When pentanenitrile adsorbed on amorphous SiO2 surface with an OH density of 4.1 nm⁻² (1.45 nm² surface unit cell) is calculated with r²SCAN+rVV10 (remark: one patch of a glass that a learned potential made; the slab has a lower form), the closest N···H contact, N of the molecule to H of the surface is 1.78 Å and the sum of the Bader net atomic charges over the adsorbed molecule is 0.05 e. When (tert-butyl)(dimethylamino)dimethylsilane adsorbed on amorphous Si3N4 with 4.3 NH2 and 4.3 NH per nm² (1.16 nm² cell) is calculated with r²SCAN+rVV10 (remark: one patch of a glass that a learned potential made; the slab has a lower form), the closest N···H contact, N of the molecule to H of the surface is 2.18 Å and the sum of the Bader net atomic charges over the adsorbed molecule is 0.01 e.